First-principles data

CsBaBiThO6 (space group F-43m) (substrate: MgO(001)) was studied in r2SCAN, where its lattice mismatch strain with the MgO(001) substrate at the best simple match equals 4.7 %, its misfit strain for the best symmetry-preserving match to MgO(001) equals 4.7 %, its ε_misfit for the best simple lattice match to MgO(001) without symmetry breaking equals 4.7 % and its minimal coincident interface area (MCIA) with MgO(001) at 2% tolerance equals 80 Å².